Computed values

Task: estimate the result of a mean-field microkinetic model on RPBE//rev-vdW-DF2 (worse than guessing on published processes) for thermal ALD of Rh on Rh(100) from [RhCl(CO)2]2, then Si2H6 (doses: 10 Pa for 2 s then 100 Pa for 10 s, with 5 s purges) (remark: this model missed its lab check; the model has no sink for the precursor's carbon, so any that stays limits growth; some by-products' volatility is assumed; unlimited, CVD-like growth from an endless supply of gas).
Answer: net growth per cycle (GPC) of Rh at 200 °C 34 atoms/nm², net growth per cycle (GPC) of Rh at 300 °C 360 atoms/nm² and net growth per cycle (GPC) of Rh at 400 °C 6300 atoms/nm²